Simulation summary

With DFT (r2SCAN), we obtain for a dilute As solute in Hf5TaC4 (space group C2/m) a ΔH_sol(As on C site) of -0.20 eV, a ΔH_sol(As on C site) at saturation of 2.44 eV and a ΔV per As-for-C substitution of 14.9 Å³.

Calculations on the (11-1) surface plane of Ca5Si2N6 (space group C2/m) with DFT (r2SCAN) yield an E_surf of 1.23 J/m^2.

With NEVPT2, we obtain for CuZn2InSe4 (space group I-42m) a Co²⁺ ⁴T_1(F) absorption band energy of 0.794 eV and a ⁴T1(P) crystal-field transition energy of divalent cobalt of 2.33 eV.

With an optimally tuned hybrid with spin-orbit coupling, we obtain for Ti2In2O7 (space group Fd-3m) a calculated bandgap energy of 2.16 eV.

With DFT (r2SCAN), we obtain for Y3CuO (space group Cmcm) a cell volume per atom of 20.4 Å³ per atom.

Calculations on the (001) surface plane of CuPdLi (space group P4mm) with DFT (r2SCAN) yield an E_surf of 1.04 J/m^2.

Calculations on Ta16MgSr7O48 (space group Cm) with r²SCANh yield a heat of formation of -3.27 eV atom⁻¹.

Calculations on HfPt2Si (space group Pnma) with DFT (r2SCAN) yield an incompressibility of 216 GPa.